Simulation summary

r2SCAN predicts that S substituting for Al at the Σ5 (310)[001] symmetric tilt grain boundary in IrAl with the CsCl structure (substituting for Al 0.7 Å from the boundary plane, one solute atom per 0.85 nm²) (remark: not checked against measurements; the solute relaxes over 1 Å off that site) has an impurity segregation energy with respect to a substitutional lattice site in bulk IrAl (negative if bound) of -2.83 eV.